DFT results

## YAgO2 (space group P63/mmc)
r2SCAN results
mean atomic volume: 16.5 Å³/atom